Relaxed structures from a DFT study of interstitial H in amorphous Sn-Zn oxide (Sn:Zn = 1:1)

They can include metastable forms and reference structures, such as a clean host or a free molecule. Learned potentials proposed many of the starting structures, and made any amorphous part.

A periodic cell (O93Sn31Zn31), relaxed in r2SCAN:
155
Lattice="12.4516 0 0 0 12.4516 0 0 0 12.4516" pbc="T T T"
O 4.656 7.127 0.061
O 7.126 4.828 0.199
O 2.073 3.906 0.342
Zn 8.912 7.691 0.317
Sn 4.041 11.925 0.292
Zn 5.578 8.957 0.358
Zn 2.226 9.57 0.444
Zn 11.998 8.429 0.633
O 6.038 11.373 0.622
O 10.233 9.07 0.678
O 3.636 1.397 0.819
O 9.423 3.152 0.907
O 10.13 6.213 0.873
Sn 5.864 5.951 1.237
O 7.108 7.691 1.159
O 12.007 4.427 1.323
O 0.523 6.829 1.346
O 7.217 1.597 1.414
O 0.768 0.731 1.527
Sn 0.725 2.798 1.495
O 4.617 4.325 1.596
Sn 7.687 11.936 1.657
O 9.669 12.143 2.094
O 3.461 11.564 2.204
O 5.38 9.402 2.303
O 8.128 9.991 2.256
O 2.351 9.004 2.371
Sn 10.191 10.15 2.388
O 12.222 10.288 2.361
Zn 8.889 3.925 2.589
Sn 11.414 6.079 2.557
Zn 1.915 7.125 2.627
Zn 3.205 0.936 2.856
O 2.182 2.834 2.991
Zn 0.253 12.031 3
O 5.848 6.662 3.119
Sn 6.98 8.52 3.094
Zn 10.346 1.2 3.175
O 11.904 2.486 3.169
O 7.019 4.123 3.152
O 11.181 7.958 3.22
O 6.852 0.002 3.436
Sn 6.73 2.035 3.395
O 4.738 2.113 3.409
O 2.956 5.743 3.392
Sn 3.836 9.928 3.395
O 9.996 5.057 3.527
Sn 3.841 3.919 3.599
O 8.808 2.204 3.879
Zn 0.309 9.073 3.894
O 8.174 7.236 4.132
O 1.653 0.318 4.204
O 11.312 0.049 4.349
O 12.441 5.479 4.307
O 9.866 9.923 4.384
Zn 0.975 2.176 4.461
Zn 11.279 3.903 4.466
Sn 6.885 5.632 4.59
O 4.375 8.405 4.694
O 1.535 7.72 4.793
Zn 9.885 7.949 4.757
O 6.783 9.585 4.907
O 4.197 11.16 4.913
O 4.924 5.083 4.986
Zn 6.311 11.488 4.98
Sn 3.462 6.675 5.115
O 6.635 2.21 5.433
O 0.078 10.322 5.432
O 3.438 2.987 5.56
Sn 10.622 11.244 5.719
O 8.125 4.622 5.844
Sn 8.551 2.659 5.879
O 10.526 2.939 5.988
Sn 1.264 12.006 6.005
O 0.721 3.038 6.117
Sn 0.355 6.538 6.061
Zn 4.819 1.815 6.227
O 2.175 5.559 6.25
O 11.017 7.445 6.219
O 6.664 6.69 6.434
Sn 5.923 8.593 6.415
O 8.881 11.918 6.518
O 5.683 12.414 6.613
O 2.808 0.596 6.839
O 4.188 7.255 6.926
O 2.168 10.402 6.92
Sn 3.968 11.4 7.013
O 12.049 12.391 6.999
Sn 2.427 3.768 7.095
Zn 8.558 5.697 7.327
Zn 0.183 9.616 7.361
O 10.529 9.924 7.371
Sn 11.752 3.416 7.558
O 12.226 5.35 7.596
Zn 2.96 8.579 7.627
O 4.742 9.671 7.607
O 1.105 7.881 7.734
O 8.24 2.062 7.759
Zn 5.324 5.91 7.757
O 7.378 9.295 7.781
Zn 6.777 0.817 8.001
Zn 10.412 8.04 8.013
O 4.108 4.438 8.168
Sn 8.839 10.858 8.239
O 9.899 4.532 8.301
O 5.133 1.83 8.436
O 8.816 7.071 8.512
O 1.193 3.282 8.605
Zn 11.712 0.487 8.806
O 10.948 2.289 9.016
O 3.494 11.457 9.089
O 7.322 11.874 9.191
Sn 9.007 3.048 9.332
O 7.015 4.166 9.32
Zn 11.192 5.721 9.347
O 0.353 10.002 9.381
O 10.188 11.931 9.374
O 5.698 6.911 9.479
Zn 3.899 0.806 9.645
Sn 5.126 3.444 9.643
Sn 7.552 8.277 9.569
O 11.489 7.601 9.657
O 3.135 8.427 9.7
O 9.114 9.606 9.843
Zn 1.711 11.293 9.802
Sn 0.984 8.043 9.912
O 0.817 0.574 10.008
Zn 4.329 9.959 10.091
Zn 10.991 10.266 10.342
Zn 1.273 2.617 10.384
O 3.313 2.463 10.511
Sn 3.989 6.737 10.646
Zn 7.437 5.488 10.72
O 1.979 6.381 10.716
O 6.234 9.548 10.681
O 8.496 1.735 10.824
O 9.081 4.274 10.975
O 4.451 4.81 11.038
O 11.924 4.989 11.014
O 5.007 12.393 10.994
Zn 9.731 0.207 11.143
O 8.008 7.211 11.148
Sn 6.766 11.468 11.063
O 5.79 2.65 11.514
O 0.873 8.812 11.795
O 11.275 11.635 11.82
O 2.085 11.565 11.927
Sn 0.432 0.257 12.044
O 0.102 2.265 11.984
O 3.984 9.921 12.131
Zn 1.026 5.509 12.209
O 8.368 11.756 12.151
Sn 7.655 2.859 12.326
Sn 10.544 4.521 12.337
Sn 3.942 3.199 12.422

A periodic cell (HO93Sn31Zn31, charge +1), relaxed in r2SCAN:
156
Lattice="12.4516 0 0 0 12.4516 0 0 0 12.4516" pbc="T T T"
Sn 3.922 3.206 0.002
O 4.589 7.122 0.119
O 7.123 4.847 0.228
Zn 8.884 7.727 0.323
O 2.062 3.938 0.351
Zn 5.586 8.974 0.406
Sn 4.09 11.919 0.401
Zn 2.155 9.672 0.464
Zn 11.942 8.347 0.565
O 10.228 9.09 0.666
O 6.08 11.291 0.658
O 3.669 1.413 0.895
O 9.392 3.171 0.936
O 10.157 6.277 0.863
Sn 5.843 5.959 1.244
O 7.079 7.716 1.158
O 11.972 4.423 1.295
O 0.537 6.796 1.313
O 7.18 1.58 1.441
Sn 0.694 2.803 1.437
O 0.706 0.767 1.482
O 4.614 4.305 1.636
Sn 7.705 11.917 1.669
O 9.684 12.14 2.068
O 8.156 9.976 2.283
O 3.585 11.586 2.339
Zn 2.091 7.091 2.362
O 2.311 9.008 2.423
O 5.34 9.372 2.361
Sn 10.227 10.151 2.384
O 12.244 10.314 2.353
Zn 8.832 3.963 2.601
Sn 11.448 6.084 2.561
Zn 3.138 0.97 2.849
O 2.147 2.897 2.959
Zn 0.222 12.073 2.953
Zn 10.311 1.224 3.131
O 11.849 2.535 3.144
O 5.857 6.651 3.12
Sn 6.975 8.535 3.113
O 6.977 4.095 3.198
O 11.23 7.963 3.225
Sn 6.725 1.999 3.424
O 2.947 5.783 3.381
O 9.956 5.121 3.49
Sn 3.815 9.902 3.471
O 6.952 12.424 3.506
O 4.705 2.07 3.575
Sn 3.811 3.939 3.601
Zn 0.436 9.033 3.798
O 8.808 2.234 3.905
O 1.609 0.417 4.131
O 8.145 7.267 4.19
O 11.284 0.081 4.307
Zn 0.918 2.232 4.373
Zn 11.164 3.924 4.437
O 12.398 5.453 4.354
O 9.894 9.95 4.389
Sn 6.838 5.636 4.607
Zn 9.899 7.965 4.741
O 4.446 8.36 4.727
O 1.564 7.738 4.92
O 6.741 9.657 4.901
O 4.875 5.078 4.998
Sn 3.392 6.676 5.146
O 3.351 10.908 5.131
Zn 7.199 11.537 5.228
O 0.184 10.286 5.39
O 6.619 2.169 5.465
O 3.301 3.005 5.538
Sn 10.744 11.254 5.684
Sn 1.522 11.819 5.829
Zn 4.665 1.616 5.854
Sn 8.516 2.693 5.895
O 8.089 4.647 5.863
O 10.494 3.019 6.017
Sn 0.331 6.563 6.081
O 0.622 2.623 6.248
O 2.088 5.451 6.222
O 11.028 7.537 6.238
Sn 5.914 8.595 6.375
O 8.823 11.853 6.383
H 0.441 1.686 6.549
O 6.623 6.696 6.455
O 5.731 12.305 6.47
O 2.975 0.58 6.735
O 12.286 0.047 6.872
O 4.097 7.194 6.959
Sn 4.061 11.384 7.122
Sn 2.514 3.771 7.179
Zn 8.503 5.73 7.342
O 10.559 10.029 7.346
Zn 0.168 9.573 7.36
O 2.035 10.531 7.38
Sn 11.642 3.506 7.633
O 12.148 5.392 7.595
O 4.704 9.596 7.583
Zn 2.947 8.555 7.702
O 8.239 2.025 7.756
Zn 5.309 5.947 7.803
O 1.094 7.857 7.78
O 7.369 9.327 7.754
Zn 6.673 0.858 7.932
Zn 10.399 8.102 8.03
O 4.129 4.448 8.222
Sn 8.813 10.897 8.218
O 9.839 4.541 8.347
O 5.111 1.801 8.54
O 8.807 7.11 8.503
O 1.169 3.352 8.585
Zn 11.732 0.479 8.707
O 10.922 2.273 9.018
O 7.283 11.906 9.146
Zn 1.663 11.333 9.241
O 3.634 11.488 9.16
O 7.014 4.17 9.327
O 10.171 11.992 9.298
Sn 8.946 3.031 9.354
Zn 11.071 5.781 9.397
O 0.277 9.979 9.418
O 5.695 6.916 9.522
Sn 7.529 8.31 9.566
Sn 5.143 3.434 9.684
O 11.446 7.625 9.681
Zn 3.924 0.815 9.787
O 3.124 8.44 9.758
O 9.115 9.636 9.799
O 0.881 0.527 9.916
Sn 0.953 8.055 9.939
Zn 4.256 9.975 10.245
Zn 1.286 2.616 10.338
Zn 10.975 10.296 10.336
O 3.291 2.485 10.556
Zn 7.413 5.512 10.738
O 1.956 6.362 10.683
Sn 3.965 6.74 10.68
O 6.225 9.571 10.676
O 8.462 1.732 10.846
O 9.036 4.269 10.995
O 11.861 4.984 11
Zn 9.742 0.234 11.12
O 4.459 4.819 11.067
O 8.021 7.235 11.135
Sn 6.778 11.484 11.05
O 5.046 12.442 11.125
O 5.776 2.669 11.559
O 0.877 8.777 11.829
O 11.29 11.68 11.76
O 0.16 2.24 11.9
Sn 0.502 0.226 11.966
Zn 0.99 5.482 12.148
O 2.142 11.582 12.114
O 8.378 11.775 12.137
O 3.985 9.914 12.224
Sn 10.487 4.56 12.35
Sn 7.633 2.859 12.36

A periodic cell (HO93Sn31Zn31, charge +1), relaxed in HSE06:
156
Lattice="12.4516 0 0 0 12.4516 0 0 0 12.4516" pbc="T T T"
Sn 3.925 3.204 0.004
O 4.608 7.115 0.108
O 7.119 4.847 0.235
Zn 8.886 7.721 0.328
O 2.074 3.925 0.37
Zn 5.573 8.974 0.42
Zn 2.149 9.681 0.449
Sn 4.094 11.917 0.405
Zn 11.94 8.342 0.611
O 10.219 9.087 0.712
O 6.08 11.298 0.663
O 3.697 1.41 0.891
O 9.376 3.197 0.922
O 10.18 6.275 0.862
Sn 5.845 5.961 1.242
O 7.079 7.715 1.171
O 11.963 4.393 1.303
O 0.543 6.767 1.323
Sn 0.701 2.793 1.437
O 0.699 0.768 1.475
O 7.185 1.6 1.451
O 4.612 4.316 1.63
Sn 7.688 11.932 1.674
O 9.659 12.15 2.071
O 8.14 9.999 2.303
O 3.602 11.58 2.337
Zn 2.082 7.097 2.383
O 2.311 9.013 2.425
O 5.336 9.365 2.374
Sn 10.207 10.184 2.388
O 12.215 10.315 2.363
Zn 8.818 3.975 2.599
Sn 11.467 6.057 2.563
Zn 3.151 0.968 2.844
O 2.162 2.893 2.951
Zn 0.213 12.078 2.953
O 11.868 2.514 3.149
O 5.856 6.647 3.108
Sn 6.974 8.538 3.11
Zn 10.299 1.226 3.162
O 6.972 4.099 3.216
O 11.26 7.918 3.231
Sn 6.723 2.012 3.43
O 2.943 5.779 3.392
O 9.97 5.114 3.474
Sn 3.808 9.895 3.468
O 6.952 12.446 3.505
O 4.708 2.093 3.584
Sn 3.809 3.947 3.591
Zn 0.41 9.032 3.809
O 8.794 2.247 3.918
O 1.607 0.402 4.134
O 8.127 7.265 4.18
O 11.258 0.047 4.308
Zn 0.954 2.231 4.378
Zn 11.164 3.904 4.422
O 12.399 5.435 4.361
O 9.917 9.925 4.38
Sn 6.816 5.649 4.605
Zn 9.911 7.934 4.719
O 4.432 8.353 4.721
O 1.557 7.719 4.923
O 6.731 9.649 4.897
O 4.864 5.08 4.982
Sn 3.385 6.676 5.146
O 3.344 10.894 5.121
Zn 7.184 11.538 5.229
O 0.189 10.286 5.393
O 6.616 2.168 5.464
O 3.274 3.018 5.548
Sn 10.745 11.224 5.685
Sn 1.521 11.814 5.826
Zn 4.653 1.626 5.853
Sn 8.491 2.726 5.895
O 8.055 4.664 5.865
O 10.456 3.05 6.013
Sn 0.326 6.551 6.074
O 0.561 2.578 6.244
O 2.089 5.461 6.23
O 11.023 7.503 6.241
O 6.598 6.714 6.434
Sn 5.906 8.598 6.363
O 8.831 11.813 6.386
H 0.357 1.638 6.513
O 5.728 12.302 6.485
O 2.984 0.564 6.709
O 12.285 0.03 6.859
O 4.086 7.192 6.946
Sn 4.058 11.379 7.106
Sn 2.528 3.801 7.188
Zn 8.524 5.729 7.343
O 10.569 10.019 7.348
Zn 0.181 9.57 7.367
O 2.036 10.542 7.372
O 4.692 9.594 7.549
Sn 11.639 3.491 7.6
O 12.167 5.362 7.579
Zn 2.945 8.545 7.711
O 8.237 2.059 7.753
Zn 5.299 5.968 7.808
O 1.093 7.854 7.791
O 7.344 9.339 7.764
Zn 6.686 0.86 7.943
Zn 10.398 8.086 8.04
O 4.143 4.441 8.222
Sn 8.814 10.887 8.216
O 9.852 4.55 8.345
O 8.775 7.131 8.486
O 5.137 1.82 8.561
O 1.186 3.34 8.555
Zn 11.726 0.485 8.696
O 10.918 2.283 8.988
O 3.648 11.492 9.14
Zn 1.674 11.34 9.227
O 7.309 11.912 9.163
O 10.168 11.987 9.288
Sn 8.95 3.058 9.35
O 7.018 4.173 9.351
Zn 11.146 5.746 9.398
O 0.294 9.974 9.427
O 5.673 6.93 9.525
Sn 7.526 8.322 9.561
Sn 5.151 3.446 9.697
O 11.471 7.601 9.669
Zn 3.963 0.815 9.784
O 3.124 8.44 9.77
O 9.118 9.634 9.786
O 0.875 0.517 9.914
Sn 0.958 8.062 9.949
Zn 4.259 9.98 10.242
Zn 1.311 2.59 10.31
Zn 10.988 10.322 10.318
O 3.311 2.483 10.565
O 1.968 6.381 10.694
Sn 3.969 6.741 10.684
O 6.232 9.584 10.667
O 8.476 1.776 10.846
Zn 7.443 5.521 10.75
O 9.065 4.295 10.986
O 11.879 4.964 11.023
Zn 9.729 0.242 11.107
O 4.443 4.818 11.062
O 8.006 7.261 11.132
Sn 6.778 11.479 11.052
O 5.051 12.421 11.132
O 5.779 2.686 11.569
O 11.295 11.706 11.746
O 0.858 8.768 11.84
O 0.202 2.231 11.898
Sn 0.507 0.232 11.963
O 2.146 11.6 12.126
O 8.353 11.816 12.139
Zn 1.008 5.47 12.152
O 3.984 9.926 12.224
Sn 7.63 2.866 12.362
Sn 10.492 4.567 12.354

A periodic cell (HO93Sn31Zn31, charge +1), relaxed in r2SCAN:
156
Lattice="12.4516 0 0 0 12.4516 0 0 0 12.4516" pbc="T T T"
Sn 3.903 3.213 0.032
O 4.617 7.125 0.126
O 7.097 4.834 0.2
Zn 8.879 7.736 0.316
O 2.039 3.925 0.352
Zn 5.593 8.971 0.441
Sn 4.126 11.893 0.438
Zn 2.173 9.66 0.482
Zn 11.955 8.403 0.576
O 10.221 9.1 0.657
O 6.108 11.244 0.656
O 3.678 1.402 0.874
O 9.388 3.174 0.905
O 10.124 6.266 0.852
O 7.084 7.718 1.18
O 11.966 4.445 1.289
Sn 5.858 5.956 1.258
O 0.512 6.833 1.334
O 7.18 1.566 1.4
O 0.768 0.757 1.505
Sn 0.669 2.807 1.463
O 4.615 4.303 1.646
Sn 7.728 11.9 1.658
O 9.699 12.117 2.068
O 8.158 9.964 2.301
O 2.311 9.03 2.435
O 5.332 9.392 2.397
Sn 10.226 10.117 2.412
O 12.241 10.317 2.356
O 3.59 11.606 2.362
Sn 11.406 6.114 2.549
Zn 1.996 7.114 2.496
Zn 8.861 3.957 2.587
Zn 3.047 0.986 2.791
O 2.144 2.883 2.957
Zn 0.203 12.079 2.972
Zn 10.317 1.21 3.132
O 11.847 2.523 3.134
O 5.85 6.661 3.132
Sn 6.966 8.537 3.137
O 6.99 4.107 3.164
O 11.173 8.004 3.212
Sn 6.751 2.003 3.377
O 2.955 5.78 3.391
O 4.72 2.038 3.525
O 9.966 5.109 3.503
Sn 3.796 9.923 3.504
O 6.967 12.419 3.487
Sn 3.806 3.933 3.603
Zn 0.415 9.062 3.825
O 8.812 2.236 3.855
O 1.582 0.439 4.167
O 8.153 7.263 4.19
O 11.272 0.073 4.325
O 12.406 5.516 4.311
Zn 0.89 2.236 4.447
Zn 11.23 3.943 4.449
O 9.868 9.963 4.422
Sn 6.855 5.632 4.602
Zn 9.89 7.977 4.775
O 4.434 8.39 4.754
O 1.569 7.738 4.873
O 6.745 9.632 4.936
O 4.897 5.085 4.992
Sn 3.431 6.683 5.142
O 3.321 10.963 5.146
Zn 7.22 11.507 5.193
O 6.638 2.145 5.422
O 0.18 10.29 5.4
O 3.361 3.005 5.479
Zn 4.632 1.499 5.558
Sn 10.731 11.256 5.719
O 8.107 4.638 5.842
Sn 8.531 2.691 5.857
Sn 1.453 11.899 5.885
O 10.502 2.957 5.968
O 0.682 3.069 6.112
Sn 0.35 6.553 6.074
O 11.052 7.537 6.24
O 2.153 5.547 6.272
Sn 5.909 8.57 6.415
O 8.788 11.851 6.411
O 5.687 12.314 6.419
O 6.644 6.67 6.466
O 3.007 0.649 6.765
O 12.179 12.374 6.923
O 4.164 7.199 6.968
Sn 2.403 3.743 7.06
Sn 4.02 11.387 7.124
Zn 8.516 5.721 7.334
Zn 0.156 9.58 7.352
O 10.508 9.979 7.356
O 2.013 10.597 7.392
Sn 11.721 3.433 7.542
O 12.159 5.37 7.587
O 4.679 9.609 7.591
O 8.209 2.046 7.729
Zn 2.967 8.52 7.722
Zn 6.759 0.774 7.797
Zn 5.295 5.856 7.782
O 1.113 7.881 7.776
O 7.346 9.315 7.779
H 4.479 1.799 7.927
Zn 10.411 8.059 8.043
O 4.141 4.283 8.131
Sn 8.816 10.867 8.238
O 9.842 4.523 8.296
O 8.797 7.103 8.509
O 5.13 1.677 8.639
O 1.177 3.293 8.587
Zn 11.731 0.485 8.725
O 10.934 2.275 8.982
O 7.271 11.9 9.126
O 3.615 11.498 9.183
Sn 8.977 3.027 9.319
O 6.96 4.142 9.326
Zn 11.15 5.71 9.343
Zn 1.628 11.311 9.258
O 10.164 11.98 9.315
O 0.24 9.965 9.416
O 5.662 6.864 9.516
Sn 7.521 8.292 9.573
Sn 5.09 3.471 9.733
O 11.453 7.573 9.683
O 3.116 8.45 9.768
O 9.082 9.638 9.848
O 0.893 0.525 9.941
Sn 0.94 8.057 9.946
Zn 3.739 0.744 10.006
Zn 4.252 9.979 10.255
Zn 1.208 2.678 10.366
Zn 10.954 10.302 10.363
O 3.274 2.496 10.559
Zn 7.404 5.501 10.713
O 1.947 6.382 10.717
Sn 3.958 6.764 10.705
O 6.211 9.562 10.661
O 8.466 1.736 10.816
O 9.032 4.273 10.963
O 11.888 4.945 10.992
Sn 6.791 11.463 11.034
Zn 9.757 0.25 11.127
O 4.388 4.825 11.089
O 7.98 7.224 11.151
O 5.066 12.435 11.157
O 5.751 2.668 11.546
O 0.881 8.813 11.826
O 11.3 11.691 11.774
O 0.13 2.224 11.932
Sn 0.522 0.219 11.989
O 2.183 11.593 12.1
O 8.382 11.786 12.123
Zn 0.981 5.502 12.188
O 3.995 9.902 12.24
Sn 7.632 2.858 12.327
Sn 10.486 4.561 12.326

A periodic cell (HO93Sn31Zn31, charge +1), relaxed in HSE06:
156
Lattice="12.4516 0 0 0 12.4516 0 0 0 12.4516" pbc="T T T"
Sn 3.905 3.21 0.039
O 4.624 7.119 0.12
O 7.09 4.836 0.21
Zn 8.879 7.727 0.324
O 2.05 3.914 0.371
Sn 4.128 11.893 0.435
Zn 5.578 8.972 0.455
Zn 2.171 9.668 0.465
Zn 11.959 8.412 0.631
O 10.21 9.095 0.703
O 6.104 11.254 0.66
O 3.703 1.398 0.87
O 9.372 3.195 0.897
O 10.134 6.257 0.86
O 7.078 7.717 1.188
O 11.958 4.417 1.294
Sn 5.852 5.959 1.255
O 0.513 6.808 1.343
O 7.187 1.583 1.411
O 0.757 0.756 1.496
Sn 0.676 2.796 1.462
O 4.612 4.311 1.645
Sn 7.71 11.91 1.663
O 9.674 12.122 2.069
O 8.14 9.982 2.324
O 2.314 9.026 2.43
O 5.33 9.385 2.409
Sn 10.204 10.146 2.417
O 12.214 10.307 2.362
O 3.599 11.594 2.353
Zn 1.995 7.111 2.505
Zn 8.849 3.967 2.59
Sn 11.421 6.09 2.551
Zn 3.059 0.979 2.784
O 2.159 2.873 2.949
Zn 0.198 12.074 2.966
O 11.864 2.506 3.137
O 5.854 6.652 3.119
Sn 6.962 8.534 3.134
Zn 10.307 1.21 3.157
O 6.987 4.105 3.187
O 11.195 7.964 3.215
Sn 6.755 2.011 3.387
O 2.948 5.769 3.404
O 4.728 2.055 3.533
O 9.98 5.1 3.494
Sn 3.787 9.91 3.496
O 6.969 12.437 3.487
Sn 3.806 3.935 3.601
Zn 0.383 9.048 3.838
O 8.807 2.246 3.872
O 1.576 0.42 4.167
O 8.133 7.259 4.185
O 11.25 0.037 4.317
O 12.405 5.506 4.318
Zn 0.916 2.228 4.443
Zn 11.235 3.927 4.439
O 9.891 9.941 4.414
Sn 6.837 5.64 4.602
O 4.421 8.377 4.742
Zn 9.899 7.948 4.754
O 1.564 7.719 4.878
O 6.732 9.62 4.934
O 4.888 5.09 4.976
Sn 3.421 6.68 5.141
O 3.318 10.943 5.132
Zn 7.203 11.503 5.194
O 6.647 2.139 5.424
O 0.182 10.285 5.403
O 3.356 3.019 5.485
Zn 4.626 1.505 5.558
Sn 10.734 11.232 5.719
O 8.081 4.65 5.843
Sn 8.519 2.719 5.861
Sn 1.45 11.885 5.876
O 10.483 2.978 5.975
O 0.676 3.069 6.106
Sn 0.346 6.542 6.07
O 11.056 7.518 6.239
O 2.15 5.551 6.28
Sn 5.897 8.567 6.405
O 8.794 11.816 6.412
O 5.681 12.317 6.434
O 6.62 6.68 6.452
O 2.997 0.626 6.731
O 12.18 12.357 6.906
O 4.154 7.201 6.953
Sn 2.394 3.753 7.053
Sn 4.014 11.383 7.102
Zn 8.516 5.718 7.343
Zn 0.171 9.576 7.357
O 10.514 9.974 7.358
O 2.016 10.603 7.382
Sn 11.72 3.432 7.525
O 12.162 5.355 7.577
O 4.668 9.61 7.555
O 8.209 2.073 7.728
Zn 2.966 8.51 7.732
Zn 6.772 0.775 7.811
Zn 5.271 5.867 7.788
O 1.113 7.876 7.792
O 7.323 9.321 7.786
H 4.54 1.879 7.925
Zn 10.412 8.047 8.043
O 4.136 4.267 8.136
Sn 8.817 10.858 8.234
O 9.841 4.532 8.305
O 8.774 7.122 8.497
O 5.156 1.712 8.649
O 1.179 3.286 8.566
Zn 11.722 0.49 8.705
O 10.927 2.284 8.953
O 7.295 11.903 9.139
Zn 1.642 11.322 9.244
O 3.631 11.505 9.158
Sn 8.98 3.045 9.32
O 6.957 4.151 9.347
O 10.161 11.976 9.304
Zn 11.189 5.694 9.354
O 0.261 9.964 9.421
O 5.63 6.87 9.521
Sn 7.525 8.306 9.568
O 11.472 7.563 9.672
Sn 5.092 3.495 9.751
O 3.114 8.452 9.782
O 9.084 9.64 9.834
O 0.884 0.517 9.935
Zn 3.796 0.752 9.983
Sn 0.941 8.064 9.956
Zn 4.258 9.984 10.244
Zn 1.241 2.638 10.338
Zn 10.973 10.324 10.341
O 3.297 2.493 10.566
O 6.218 9.576 10.647
Zn 7.425 5.509 10.728
O 1.953 6.403 10.729
Sn 3.952 6.767 10.711
O 8.474 1.771 10.819
O 9.048 4.286 10.962
O 11.886 4.939 11.016
Sn 6.793 11.457 11.035
Zn 9.743 0.25 11.116
O 4.368 4.828 11.095
O 7.967 7.248 11.145
O 5.076 12.418 11.159
O 5.752 2.689 11.557
O 0.86 8.809 11.836
O 11.307 11.711 11.761
O 0.172 2.216 11.929
Sn 0.526 0.223 11.983
O 2.184 11.61 12.107
O 8.359 11.815 12.126
Zn 0.988 5.488 12.189
O 3.997 9.915 12.233
Sn 7.629 2.864 12.331
Sn 10.485 4.566 12.335

A periodic cell (HO93Sn31Zn31, charge +1), relaxed in r2SCAN:
156
Lattice="12.4516 0 0 0 12.4516 0 0 0 12.4516" pbc="T T T"
O 4.576 7.11 0.121
O 7.126 4.845 0.209
O 2.064 3.888 0.348
Zn 8.863 7.723 0.302
Zn 11.821 8.022 0.406
Zn 5.566 8.962 0.413
Zn 2.084 9.649 0.446
Sn 4.07 11.897 0.416
O 10.247 9.081 0.554
O 6.075 11.3 0.674
O 10.299 6.345 0.782
O 3.657 1.393 0.886
O 9.381 3.211 0.928
Sn 5.848 5.949 1.238
O 7.078 7.702 1.151
O 11.941 4.353 1.328
O 0.624 6.682 1.272
O 7.202 1.575 1.447
O 0.718 0.734 1.517
Sn 0.697 2.767 1.477
O 4.617 4.305 1.624
Sn 7.714 11.914 1.684
O 9.702 12.115 2.133
O 8.16 9.949 2.207
Zn 2.177 7.089 2.275
Sn 10.245 10.096 2.283
O 2.296 9.005 2.408
O 5.341 9.385 2.365
O 3.571 11.6 2.362
O 12.216 10.398 2.482
Zn 8.876 3.952 2.638
Sn 11.556 6.024 2.566
Zn 3.128 0.987 2.851
O 2.171 2.897 2.956
O 5.841 6.655 3.11
O 11.29 7.927 3.139
Sn 6.977 8.532 3.105
Zn 0.126 12.17 3.051
Zn 10.317 1.203 3.211
O 11.89 2.465 3.208
O 6.997 4.099 3.178
Sn 6.731 2 3.426
O 2.948 5.788 3.378
O 4.721 2.079 3.542
O 10.035 5.105 3.494
Sn 3.795 9.909 3.466
O 6.954 12.417 3.515
Sn 3.834 3.947 3.599
Zn 0.457 9.031 3.788
O 8.806 2.234 3.905
O 8.157 7.214 4.119
O 1.56 0.478 4.164
O 9.816 9.784 4.273
O 0.006 5.46 4.36
O 11.194 0.109 4.544
Zn 1.036 2.338 4.501
Zn 11.25 3.896 4.491
Sn 6.845 5.628 4.592
Zn 9.938 7.787 4.641
O 4.437 8.385 4.707
O 1.565 7.788 4.942
O 6.757 9.615 4.91
O 4.889 5.097 4.993
Sn 3.402 6.708 5.126
O 3.3 10.905 5.135
Zn 7.113 11.521 5.237
O 0.125 10.334 5.443
O 6.628 2.172 5.468
O 3.331 3.035 5.506
Sn 10.575 11.02 5.589
O 8.125 4.642 5.833
Sn 1.516 11.867 5.829
Zn 4.681 1.662 5.904
Sn 8.534 2.69 5.904
O 10.522 2.922 6.026
Sn 0.361 6.565 6.095
O 0.684 3.126 6.161
O 11.047 7.538 6.194
H 11.85 0.796 6.279
O 2.161 5.578 6.295
O 6.661 6.684 6.441
Sn 5.899 8.576 6.393
O 8.764 11.742 6.374
O 5.723 12.302 6.49
O 2.993 0.619 6.713
O 12.319 0.244 6.935
O 4.182 7.227 6.934
Sn 2.429 3.788 7.122
Sn 4.031 11.41 7.131
Zn 8.502 5.728 7.333
Zn 0.17 9.603 7.388
O 10.536 9.993 7.358
O 1.956 10.644 7.404
Sn 11.733 3.495 7.601
O 12.158 5.43 7.634
O 4.657 9.616 7.556
Zn 2.977 8.518 7.726
O 8.254 1.999 7.76
Zn 5.312 5.894 7.764
O 1.118 7.902 7.794
O 7.321 9.329 7.784
Zn 6.684 0.849 7.953
Zn 10.411 8.05 8.005
O 4.109 4.42 8.182
Sn 8.797 10.881 8.25
O 9.843 4.544 8.295
O 5.114 1.783 8.539
O 8.796 7.121 8.491
O 1.181 3.334 8.632
Zn 11.714 0.545 8.834
O 10.934 2.323 9.027
O 3.617 11.487 9.169
O 7.283 11.905 9.18
Sn 8.967 3.053 9.334
O 7.006 4.16 9.312
Zn 1.654 11.327 9.31
O 10.17 11.98 9.302
Zn 11.097 5.745 9.382
O 5.688 6.909 9.491
O 0.252 9.983 9.451
Sn 7.508 8.294 9.568
Sn 5.12 3.433 9.66
O 11.44 7.607 9.682
Zn 3.927 0.812 9.796
O 3.129 8.452 9.771
O 9.083 9.638 9.837
Sn 0.949 8.05 9.934
O 0.871 0.522 9.964
Zn 4.247 9.99 10.273
Zn 1.279 2.627 10.382
Zn 10.948 10.262 10.403
O 3.297 2.476 10.562
O 1.976 6.353 10.644
Zn 7.413 5.49 10.718
Sn 3.979 6.735 10.666
O 6.21 9.558 10.704
O 8.484 1.762 10.844
O 9.074 4.308 10.962
O 11.904 4.961 10.995
Zn 9.728 0.248 11.117
O 4.461 4.812 11.058
O 7.998 7.216 11.13
Sn 6.771 11.469 11.08
O 5.024 12.404 11.132
O 5.781 2.656 11.549
O 0.808 8.717 11.836
O 11.259 11.687 11.786
O 0.141 2.221 11.939
Sn 0.481 0.212 12.007
Zn 1.058 5.425 12.099
O 2.114 11.551 12.117
O 8.376 11.796 12.156
Sn 10.515 4.553 12.333
O 3.952 9.896 12.252
Sn 7.631 2.858 12.362
Sn 3.935 3.185 12.45
